Simulation summary

With Boltzmann equation in r2SCAN, we obtain for tetragonal Ag₂CdSnTe₄ (I4̄, No. 82) (temperature: 300) a BTE-calculated mean phonon thermal conductivity κph at 300 K using the r²SCAN functional of 1.35 W m-1 K-1, a smallest eigenvalue of the κL tensor at 300 K (r2SCAN-BTE) of 1.33 W m-1 K-1, an anisotropy factor κ_lat(max)/κ_lat(min) at T = 300 K from the BTE with the r2SCAN meta-GGA of 1.05, a mean fractional phonon linewidth at T = 300 K from r²SCAN Boltzmann transport calculations of 5.63 % and a Wigner coherence term as a fraction of the total lattice thermal conductivity at 300 K (r2SCAN, Boltzmann transport) of 6.36 %.